Calculated properties

According to GGA-PBEsol, TaPt2 (space group Immm, No. 71) has a bulk modulus of 284 GPa.
According to r²SCAN, ordered Rb0.5K0.5TlBr0.5Cl1.5 (space group Pm, No. 6) has an effective mass of electrons of 0.49 m_0.